AlN (zinc blende, compensating vacancies: 2.08% of cation sites, 2.08% of N sites), stress-free, Al47N47 cell | r²SCAN+rVV10 | lattice parameter a 4.376 Å
C₂H₂* → CHC* + H* on Mo(110) already carrying 10.7 × 10¹⁴ O adatoms/cm², 1.12 nm² cell | optB88-vdW//rev-vdW-DF2 (remark: the same calculation in rev-vdW-DF2 missed its lab check on clean surfaces' barriers; the layer rearranges into a lower form than its reference; the layer has a lower arrangement that the search missed; the layer rearranges into a higher form than its reference, and a lower one may exist) | Ea of the reverse step, with the products adsorbed apart as the reference 0.96 eV
tetragonal (P42/nmc) HfO2 with Sr on 9.38% of the cation sites and compensating vacancies on 4.69% of the O sites, stress-free, one quasi-random Hf29Sr3O61 cell | hybrid DFT (HSE06) (remark: not checked against measurements; the tetragonal cell is distorted, and is tetragonal only on average) | mean optical dielectric constant 4.28
a-InZnO (In:Zn = 1:3), Zn atom (neighbours O at 1.97, 2.01, 2.02 and 2.03 Å; H at 1.74 Å; nearest metal Zn at 2.86 Å; 1.74 Å from the defect) at interstitial H (charge 0; as H on metal; nearest metals Zn at 1.7 Å, Zn at 1.8 Å, Zn at 2.5 Å, Zn at 2.8 Å and Zn at 2.8 Å) | HSE06 on r²SCAN geometries (remark: a learned potential made the glass; the structure isn't a minimum in HSE06; the isotropic part lacks core polarization; this form is never the stable one in HSE06) | ⁶⁷Zn Fermi contact coupling constant -53.3 MHz | principal value of A(⁶⁷Zn) with the smallest magnitude -36.9 MHz | ⁶⁷Zn hyperfine coupling Ayy (intermediate-magnitude principal value) -54.7 MHz | principal ⁶⁷Zn hyperfine coupling constant of largest magnitude -68.4 MHz